Simulation summary

When Tl<sub>3</sub>Sr<sub>2</sub>BaS<sub>3</sub>Cl<sub>3</sub> in #8 is calculated with PET-OMat-S (machine-learned potential) (remark: doubtful: it includes the strain energy of another functional's geometry), the E<sub>mix</sub> (ref. SrTlSCl and BaTlSCl, both R3m) is 0.784 meV/atom.